At the HISS level, Ga on Hf's site near the interface of amorphous HfO2 on amorphous InGaZn4O7 (1.2 Å into the amorphous HfO2 from interface 2, at a site bonded to 6 O) (remark: one site in one model; involves a charge at which the stack's own anions bond to each other; not converged with the cell's size; the same calculation in HSE06 missed its lab check) shows a thermodynamic charge-state transition energy (+1/-1) measured from the valence band top of amorphous InGaZn₄O₇ of 1.65 eV.